DFT results

BaMgLaBiO5 (Imm2, #44) by GGA-PBEsol (remark: doubtful: the cell and its end members may not have kept one structure) => BaMgLa2O5–BaMgBi2O5 mixing energy (Immm endmembers as reference) -8.764 meV atom⁻¹